First-principles data

ordered Hf₀.₅Zr₀.₅O₂ in P1̄, Cd-for-Zr substitution, chemically ordered alloy
functional: r2SCAN meta-GGA
unpaired electrons (charge -1): 1
unpaired electrons (charge -2): 0.0